Calculated properties

1. cubic Ir (iridium) (space group Fm-3m), free-standing 0.68 nm thick (110) film, slab of 5 atomic layers, ordered N adlayer (9.5 atoms/nm²) on the top surface, 300 K, transport along [001]: r2SCAN meta-GGA (remark: not checked against measurements; the adsorbed layer is unstable against desorbing as molecules) ballistic conductance per unit width at E − E_F = -0.2 eV 7.61 G₀/nm, ballistic conductance per unit width at E − E_F = -0.1 eV 8.91 G₀/nm, ballistic conductance per unit width at E − E_F = +0.1 eV 7.92 G₀/nm, ballistic conductance per unit width at E − E_F = +0.2 eV 7.30 G₀/nm